DFT results

Mg3Hg2Se5 (space group I-4m2) by HSE06 → calculated band gap 1.45 eV
Nb₆AlBi (space group P4/mmm, No. 123) by PBEsol → ρ_calc 8.63 g/cc, formation energy with respect to competing phases 49 meV per atom, density of states at the Fermi level 0.69 per eV per atom
CsW₃Te₃(101̄0) (space group P6₃/m, No. 176) by r2SCAN+rVV10 → work function 2.61 eV
MgZnGe₂AsP₃ (space group P1, No. 1) by r2SCAN+rVV10 → shear modulus μ 41 GPa, Young's modulus of elasticity 103 GPa
NiSiP (space group P2₁/c, No. 14), no spin by r2SCAN → volume 13.4 Å3/atom
AlZr12Sn2RuO32 (space group Fmm2) by r2SCAN → net magnetization 0.00 μB/atom
TlAuSe (space group Cmcm), (110) surface, slab: large by the study of adsorption in HSE06+D4 (starting from r2SCAN's structures) → HSE06-D4 E_ad of S 0.24 eV
RaAgAuGeS₄ (space group C2, No. 5), carriers: holes by HSE06 → m_h* in the lightest direction (HSE06) 0.35 m_e, largest eigenvalue of the HSE06 hole effective mass tensor 0.76 m_e, assured DOS mass m_d* for holes from HSE06 0.51 m_e, valence-band N_v*K* at the HSE06 level 1.1, assured N_v*K* for holes (HSE06) 1.1, min[E_VB1(k) − E_VB2(k)] for the top two valence bands near the VBM (HSE06) 1.36 eV
Rb₃Y₃Se₄S₂ (space group Cmcm, No. 63), carriers: holes by HSE06 with spin-orbit coupling where it matters, at 300 K → m*_DOS,h (HSE06) 1.51 m_e
arsenopyrite-type cobalt diantimonide(111̄), no spin by r2SCAN → surface energy γ 1.06 J/m²
CsBa₄O₄ (space group Cmcm, No. 63) by r2SCAN+rVV10 → shear modulus μ 11 GPa, Young's modulus of elasticity 27 GPa
Ta₄C₃ (space group P6₃/mmc, No. 194) by r2SCAN → formation energy per atom -0.68 eV per atom
TiGe (space group P2₁3, No. 198) by r2SCAN → formation energy per atom -0.47 eV per atom
LiCuI2 (space group I-42d) by r2SCAN → volume 29.9 Å3/atom
TlBa₂NbO₆(101̄4) (space group R3̄, No. 148) by r2SCAN → surface energy γ 1.02 J/m²
LiPt5Cu3 (space group P-31m), (2-1-12) surface by r2SCAN → surface energy γ 1.63 J/m²